Computed values

Calculations on Sc2GaAlN4 (R3m, #160) (6 GPa) with DFT-LDA yield a calculated direct gap Eg,dir of 1.287 eV.
With r2SCAN meta-GGA, we obtain for In2TeS (Fmmm, #69) (+0.8% [001] uniaxial strain) a calculated direct gap Eg,dir of 0.243 eV.
Calculations on wurtzite AlN (P63mc) with PBE0 yield a calculated direct gap Eg,dir of 6.138 eV. Measurements on it find a band gap of 6.2 eV (2H, 300 K).
Calculations on Hg4Zn4S7Se (P3m1) with HSE06@PBE yield a calculated direct gap Eg,dir of 1.008 eV.
Calculations on Ba2HfZrO6 (Fm-3m, #225) with HSE06@PBE yield a calculated direct gap Eg,dir of 5.127 eV.
Calculations on Ba2YTaF12 (C222, #21) (-2% [010] uniaxial strain) with HSE06@PBE yield a calculated direct gap Eg,dir of 7.368 eV.
Calculations on cubic BaTiO3 (Pm-3m, #221) (-2% equibiaxial strain in (111)) with GW (G0W0 from PBE) yield a calculated direct gap Eg,dir of 3.091 eV. Measurements on unstrained BaTiO3 (Pm-3m) find a band gap of 3.41 eV (thermal gap from high-temperature equilibrium conductivity (above 600 C), conductivity minimum vs PO2).
With HSE06@PBE, we obtain for NaTaSO2 (P4/mmm) a calculated direct gap Eg,dir of 2.603 eV.